First-principles data

| crystal | symmetry | system | theory | shortest Pt–O distance around Pt (×2) [Å] | k_stretch(Pt–O) for the 2 nearest O atoms [eV/Å²] | Pt–O distance (3rd to 4th nearest O atoms) [Å] | Pt–O stretching force constant for the 3rd to 4th nearest O atoms [eV/Å²] | separation between platinum and its 5th closest neighboring oxygen atom [Å] | bond-stretching force constant k between Pt and its 5th closest O atom [eV/Å²] |
|---|---|---|---|---|---|---|---|---|---|
| rhombohedral GaInO4Zn | R3m, No. 160 | platinum on the gallium site, ordered structure, neutral charge state with 1 unpaired electron | DFT (r2SCAN) | 2.02 | 12.2 | 2.04 | 9.6 | 2.18 | 5.7 |